Computed values

With PBEsol0, we obtain for monoclinic Na7PbLi8S8 [No. 8] (middle pair) (remark: doubtful) a computed widest gap in the density of states around E_F of 2.228 eV. With DFT-HSE06, we obtain for a neutral ruthenium-on-iron antisite in monoclinic RuFeP4 [No. 10] (24-atom cell) a computed widest gap in the density of states around E_F of 1.051 eV and a computed occupied-unoccupied gap of 1.051 eV.